Crystal	Space group	System	Theory	Strain normal to the (0001) plane [%]
W<sub>6</sub>Mo	R-3	+3% biaxial strain in the (0001) plane	r²SCAN	-2.066
La2PbTiO6	R-3	+2.4% biaxial strain in the (0001) plane	GGA-PBE	-1.043
SnSiGe2	P3m1	+3% biaxial strain in the (0001) plane	LDA	-1.008
HfNb<sub>3</sub>WC<sub>5</sub>	R3m	-1% biaxial strain in the (0001) plane	GGA-PBEsol	0.739
RbAu<sub>3</sub>Se<sub>2</sub>	P-3m1	+2.4% biaxial strain in the (0001) plane	GGA-PBEsol	-3.705
InScO3	P63/mmc	-0.5% biaxial strain in the (0001) plane	GGA-PBEsol	0.367
YSc<sub>5</sub>N<sub>6</sub>	P-3m1	+2.4% biaxial strain in the (0001) plane	GGA-PBEsol	-1.116
Se	P3<sub>1</sub>21	-3% biaxial strain in the (0001) plane	PBE+D3(BJ)	1.748